Calculated properties

α-cristobalite SiO2(101) surface with 4.9 single silanol groups per nm², loss peak (mostly the O-H stretch of hydrogen-bonded OH bonded to Si) in the infrared difference spectrum (after less before, reacting groups only, field normal to the surface, 20 cm-1 line width) of the step O-MoOCl3* + NH3 → O-MoOCl2(NH2)* + HCl (earlier: MoOCl4 binds at O-H and loses Cl as HCl), 1.6 nm² surface cell; r2SCAN+rVV10 (remark: such values missed their lab check in r2SCAN+rVV10; the product may have lower forms); band position (harmonic approximation): 3677 1/cm
Ru(0001) (clean), gain peak (mostly the antisymmetric C-H stretch of CH3 bonded to C) in the infrared difference spectrum (after less before, reacting groups only, field normal to the surface, 20 cm-1 line width) of the step ZnEt* → Zn* + Et* (earlier: ZnEt2 dissociates at its bond to Et), 1.0 nm² surface cell; r2SCAN+rVV10 (remark: such values missed their lab check in r2SCAN+rVV10; the product may have lower forms); band position (harmonic approximation): 3063 1/cm
β-Si3N4(0001) surface terminated with 6.0 NH2 and 6.0 NH per nm², band of the antisymmetric Si-N stretch of N bonded to Hf and two Si (one mode per cell) at the reacting site after the step N-HfCl(NH2)2* + NH3 → N-Hf(NH2)3* + HCl (earlier: HfCl4 binds at N-H and loses Cl as HCl, then NH3 replaces the grafted group's Cl with NH2, releasing HCl (twice)), 1.5 nm² surface cell; r2SCAN+rVV10 (remark: such values missed their lab check in r2SCAN+rVV10; the product may have lower forms); band position (harmonic approximation): 1054 1/cm; harmonic frequency with H replaced by D: 1052 1/cm